Task: estimate the DFT (PBEsol) result for NbScO₄ (P-4m2).
Answer: volume 10.4 Å³/atom

Task: estimate the MACE-MPA-0 (machine-learned potential) result for HfAl₂PbO₆ (I-42m).
Answer: energy of formation -2.71 eV/atom